First-principles data

Calculations on LiAgSn<sub>2</sub>Te<sub>3</sub> (R3m) with r2SCAN+rVV10 yield a crystallographic density D<sub>x</sub> of 6.14 g cm⁻³, an energy above the convex hull of competing phases of 34 meV/atom and an atomisation energy per atom of 3.15 eV atom⁻¹.
Experiment gives TlVO3 (Pbcm) a density of 6.09 g/cm³ (290 K). With DFT (r2SCAN), we obtain for TlVO<sub>3</sub> (Pbcm) a crystallographic density D<sub>x</sub> of 6.05 g cm⁻³, an energy above the convex hull of competing phases of 2 meV/atom and an atomisation energy per atom of 5.16 eV atom⁻¹.
Calculations on LiCd<sub>2</sub>Ga (Fm-3m) with DFT (r2SCAN) yield a crystallographic density D<sub>x</sub> of 6.72 g cm⁻³, an atomisation energy per atom of 1.75 eV atom⁻¹ and a D(E<sub>F</sub>) of 0.238 per eV per atom.
As measured, ThSiTe (tetragonal, P4/nmm) has a density of 7.97 g/cm³ (powder, directly measured). With DFT (r2SCAN), we obtain for ThSiTe (I4/mmm) a crystallographic density D<sub>x</sub> of 7.97 g cm⁻³, an energy above the convex hull of competing phases of 32 meV/atom, an atomisation energy per atom of 5.30 eV atom⁻¹ and a D(E<sub>F</sub>) of 0.20 per eV per atom.
Calculations on NaTaN<sub>2</sub> (R-3m) with DFT (r2SCAN) yield a crystallographic density D<sub>x</sub> of 8.10 g cm⁻³, an energy above the convex hull of competing phases of -166 meV/atom and an atomisation energy per atom of 5.77 eV atom⁻¹.
Calculations on Ca2MoN3 (P-1) with r2SCAN+rVV10 yield a crystallographic density D<sub>x</sub> of 4.05 g cm⁻³, an energy above the convex hull of competing phases of 74 meV/atom and an atomisation energy per atom of 5.28 eV atom⁻¹.
With DFT (r2SCAN), we obtain for Pd2AgAu (I4/mmm) a crystallographic density D<sub>x</sub> of 13.37 g cm⁻³, an energy above the convex hull of competing phases of 11 meV/atom, an atomisation energy per atom of 3.72 eV atom⁻¹ and a D(E<sub>F</sub>) of 0.43 per eV per atom.
With DFT (r2SCAN), we obtain for Na<sub>5</sub>Ca<sub>2</sub>Al(PO<sub>4</sub>)<sub>4</sub> (Cc) a crystallographic density D<sub>x</sub> of 2.85 g cm⁻³, an energy above the convex hull of competing phases of 2 meV/atom and an atomisation energy per atom of 5.32 eV atom⁻¹.
Calculations on YBe2Al2 (P4/nmm) with DFT (r2SCAN) yield a crystallographic density D<sub>x</sub> of 3.37 g cm⁻³, an energy above the convex hull of competing phases of 94 meV/atom, an atomisation energy per atom of 4.07 eV atom⁻¹ and a D(E<sub>F</sub>) of 0.27 per eV per atom.
With r2SCAN+U, we obtain for Li<sub>2</sub>FeTcO<sub>6</sub> (R3) a crystallographic density D<sub>x</sub> of 4.48 g cm⁻³.
With r2SCAN+rVV10, we obtain for NaCuTe (P4/nmm) a crystallographic density D<sub>x</sub> of 5.37 g cm⁻³, an energy above the convex hull of competing phases of 30 meV/atom and an atomisation energy per atom of 3.16 eV atom⁻¹.
Calculations on ZrSb<sub>3</sub> (Im-3m) with r2SCAN+rVV10 yield a crystallographic density D<sub>x</sub> of 6.81 g cm⁻³, an energy above the convex hull of competing phases of 424 meV/atom, an atomisation energy per atom of 3.66 eV atom⁻¹ and a D(E<sub>F</sub>) of 0.86 per eV per atom.
With optB86b-vdW, we obtain for SrSnP (P4/nmm) a crystallographic density D<sub>x</sub> of 4.65 g cm⁻³, an energy above the convex hull of competing phases of -33 meV/atom and a D(E<sub>F</sub>) of 0.29 per eV per atom.
With DFT (r2SCAN), we obtain for TiSb<sub>12</sub>O<sub>20</sub> (I23) a crystallographic density D<sub>x</sub> of 6.09 g cm⁻³, an energy above the convex hull of competing phases of 83 meV/atom and an atomisation energy per atom of 4.29 eV atom⁻¹.
Calculations on PaNi (Cmcm) with DFT (r2SCAN) yield a crystallographic density D<sub>x</sub> of 13.17 g cm⁻³, an energy above the convex hull of competing phases of -35 meV/atom, an atomisation energy per atom of 5.84 eV atom⁻¹ and a D(E<sub>F</sub>) of 1.07 per eV per atom.
With r2SCAN+rVV10, we obtain for Rb<sub>2</sub>P<sub>3</sub> (Fmmm) a crystallographic density D<sub>x</sub> of 2.81 g cm⁻³, an energy above the convex hull of competing phases of -46 meV/atom and an atomisation energy per atom of 3.03 eV atom⁻¹.